DFT results

PBE gives tetragonal Si2GeC (P-4m2, No. 115) (remark: doubtful: the cell and its end members may not have kept one structure) an energy of mixing ΔE_mix (reference states: SiGe and SiC, both in space group F-43m) of 428.1 meV/atom.

MACE-MPA-0 (machine-learned potential) gives cubic Si4Ge3C (P-43m, No. 215) an energy of mixing ΔE_mix (reference states: SiGe and SiC, both in space group F-43m) of 259.0 meV/atom.